With ωB97X-D3(BJ), we obtain for gaseous TaF2Cl3⁻ (doublet, anion of: trichlorodifluorotantalum) a central atom–ligand distance d(Ta–F) of 1.888 Å, a minimum Ta–Cl distance between central atom and ligand of 2.346 Å, a max. central atom-ligand distance d(Ta-Cl) of 2.424 Å, a smallest Cl–Ta–Cl bond angle of 93 degrees, a θ_max(Cl–Ta–Cl) of 174 degrees and a smallest Cl–Ta–F bond angle of 89 degrees. Calculations on an intermediate of the gas-phase ligand exchange TaF5 + BCl3 → TaClF4 + BCl2F (singlet, with both the old and the new bonds) with ωB97X-D3(BJ) yield a Ta-F internuclear distance for the bond broken in going from reactants to products of 2.16 Å, a Ta-F Mayer bond order (bond broken by the reaction) of 0.36, a B-Cl internuclear distance for the bond broken in going from reactants to products of 2.08 Å, a B-Cl Mayer bond order (bond broken by the reaction) of 0.64, a Ta–Cl distance (bond formed in the reaction) of 2.48 Å and a Mayer bond order of the new Ta–Cl bond made by the reaction of 0.69. Calculations on gaseous TaF(OH)4 with PBE0-D3(BJ) yield a r(Ta-F) between the central atom and the ligand of 1.933 Å, a shortest center-to-ligand Ta-O distance of 1.861 Å, a r_max(Ta–O), central atom to ligand of 1.902 Å, an intrinsic atomic orbital (IAO) charge of the central Ta atom of 1.98 e and a Q_Bader of the central Ta of 3.10 e. With ωB97X-D3(BJ), we obtain for the product-side complex in the gas-phase protolytic ligand exchange TaF5 + HI → TaF4I + HF (spin multiplicity 1) a Ta-F internuclear distance for the bond broken in going from reactants to products of 2.34 Å, a Ta-F Mayer bond order (bond broken by the reaction) of 0.26, a H-I internuclear distance for the bond broken in going from reactants to products of 2.54 Å, a H-I Mayer bond order (bond broken by the reaction) of 0.09, a Ta–I distance (bond formed in the reaction) of 2.73 Å and a Mayer bond order of the new Ta–I bond made by the reaction of 0.94. With ωB97X-D3(BJ), we obtain for the pre-reaction complex of the gas-phase protolysis TaF5 + (CH3)3CNH2 → Ta((CH3)3CNH)F4 + HF (spin multiplicity 1) a Ta-F internuclear distance for the bond broken in going from reactants to products of 1.89 Å, a Ta-F Mayer bond order (bond broken by the reaction) of 0.99, a H-N internuclear distance for the bond broken in going from reactants to products of 1.02 Å, a H-N Mayer bond order (bond broken by the reaction) of 0.95, a Ta–N distance (bond formed in the reaction) of 2.31 Å and a Mayer bond order of the new Ta–N bond made by the reaction of 0.46. With ωB97X-D3(BJ), we obtain for the transition state for the gas-phase ligand-exchange reaction TaF5 + Si2H6 → TaHF4 + SiH3SiH2F (singlet PES) a d(Ta–F) of the breaking bond of 2.06 Å, a breaking-bond Ta-F MBO of 0.50, a d(Si–H) of the breaking bond of 1.72 Å, a breaking-bond Si-H MBO of 0.44, a forming Ta–H bond length of 1.89 Å and a Mayer bond index for the forming Ta-H bond of 0.50. Calculations on the vapor-phase conversion of TaF5 and AlH3 into TaHF4 and AlH2F by exchange of ligands with ωB97X-D3(BJ) yield a reacting Ta-F bond length in reactant 1 of 1.85 Å, a Mayer bond order of the reacting Ta-F bond in the first reactant of 1.07, a net charge on the Ta atom in reactant 1 by Hirshfeld partitioning of 1.04 e, a second reactant's reacting Al–H bond length of 1.59 Å, a Mayer bond order (MBO) of the reactive Al–H bond in the second reactant of 0.95 and a Hirshfeld partial charge on the Al atom of the second reactant of 0.49 e. Calculations on gaseous TaF3⁺ (doublet, cation of: tantalum trifluoride) with ωB97X-D3(BJ) yield a central atom–ligand distance d(Ta–F) of 1.810 Å and a ∠F–Ta–F of 120 degrees. With ωB97X-D3(BJ), we obtain for the transition state for the gas-phase ligand-exchange reaction TaF5 + SiH(CH3)3 → TaHF4 + SiF(CH3)3 (singlet PES) a d(Ta–F) of the breaking bond of 2.03 Å, a breaking-bond Ta-F MBO of 0.55, a d(Si–H) of the breaking bond of 1.77 Å, a breaking-bond Si-H MBO of 0.37, a forming Ta–H bond length of 1.86 Å and a Mayer bond index for the forming Ta-H bond of 0.56. With ωB97X-D3(BJ), we obtain for gaseous TaFCl⁻ (triplet, anion of: chlorofluorotantalum) (remark: a ground state's spin is unsure) a Ta–F distance of 1.909 Å, a Ta–Cl distance of 2.371 Å and a Cl–Ta–F interatomic angle of 180 degrees. With ωB97X-D3(BJ), we obtain for the reactant complex of the gas-phase ligand exchange TaF5 + SiH(CH3)3 → TaHF4 + SiF(CH3)3 (singlet) a Ta-F internuclear distance for the bond broken in going from reactants to products of 1.89 Å, a Ta-F Mayer bond order (bond broken by the reaction) of 0.97, a Si-H internuclear distance for the bond broken in going from reactants to products of 1.53 Å, a Si-H Mayer bond order (bond broken by the reaction) of 0.65, a Ta–H distance (bond formed in the reaction) of 2.04 Å and a Mayer bond order of the new Ta–H bond made by the reaction of 0.27. With ωB97X-D3(BJ), we obtain for the transition state for the gas-phase abstraction reaction TaF5 + CH3 → TaF4 + CH3F (S = 1/2 pathway) a d(Ta–F) of the breaking bond of 2.02 Å, a breaking-bond Ta-F MBO of 0.61, a forming C–F bond length of 1.81 Å and a Mayer bond index for the forming C-F bond of 0.31.